FeBi2HfO6 (#14)
functional: r²SCAN+rVV10
average electron effective mass: 0.91 m_0

Rb5H3Cl2 (#12)
functional: PBEsol
average electron effective mass: 0.67 m_0

SrSn2O3 (#63)
functional: SCAN
average electron effective mass: 0.17 m_0

tribarium silicate (#215)
functional: r²SCAN
average electron effective mass: 0.43 m_0

BaPdO3 (#12)
functional: r²SCAN+rVV10
remark: doubtful
average electron effective mass: 1.10 m_0

NaSnF2Br (P21/m)
functional: r²SCAN
average electron effective mass: 0.75 m_0

CsZnAs (C2/m)
functional: LDA+U
average electron effective mass: 0.18 m_0

Mo2Se3Te (#12), two-dimensional structure, thickness 1 layer
functional: rVV10
average electron effective mass: 0.67 m_0

Sn3Si3N8 (#6)
functional: MS2
average electron effective mass: 0.29 m_0

SnPt3S4Se4 (#8)
functional: rVV10
remark: doubtful: the gap is so narrow that the bands may be inverted
average electron effective mass: 0.43 m_0

Hf2S3Se (#6), two-dimensional structure, thickness 1 layer
functional: r²SCAN+D3(BJ)
average electron effective mass: 0.43 m_0

KNa2YCl6 (#146)
functional: r²SCAN
average electron effective mass: 5.70 m_0